* gas-phase ligand transfer SiH2Br2 + SiH4 → SiH3Br + SiH3Br: ωB97X-D3(BJ) distance between the Si and Br atoms of the reacting bond in the first reactant 2.20 Å, Mayer bond order in reactant 1 of the Si–Br bond involved in the reaction 1.18, net charge on the Si atom in reactant 1 by Hirshfeld partitioning 0.30 e, length of the reacting Si–H bond in the second reactant 1.48 Å, second-reactant Mayer bond order for the Si–H bond that undergoes reaction 0.96, Hirshfeld charge at the Si center of the second reactant 0.29 e
* activated complex of the gas-phase reaction in which SiHCl3 silylates SiBr4 to yield SiBr3SiCl3 and HBr, on the singlet potential energy surface: ωB97X-D3(BJ) distance between the Si and Br atoms of the bond being broken 2.69 Å, Mayer bond order (MBO) of the Si–Br bond being broken 0.56, distance between the H and Si atoms of the bond being broken 1.76 Å, Mayer bond order (MBO) of the H–Si bond being broken 0.32, forming Si–Si bond length 2.67 Å, Mayer bond-order index for the developing Si-Si bond 0.48
* the gas-phase protolysis SiH3N(CH3)2 + HBr → SiH3Br + HN(CH3)2: ωB97X-D3(BJ) length of the newly formed Si–Br bond in the first product 2.21 Å, Si-Br Mayer BO (bond formed, product 1) 1.13, Hirshfeld atomic charge of silicon in product 1 0.31 e, new H–N bond length in the second product 1.01 Å, Mayer bond order of the new H-N bond in the second product 0.98
* gas-phase formation of SiHBrCl2 and HCl from SiHCl3 and HBr by protonolysis: ωB97X-D3(BJ) length of the newly formed Si–Br bond in the first product 2.19 Å, Si-Br Mayer BO (bond formed, product 1) 1.21, Hirshfeld atomic charge of silicon in product 1 0.33 e, new H–Cl bond length in the second product 1.28 Å, Mayer bond order of the new H-Cl bond in the second product 0.99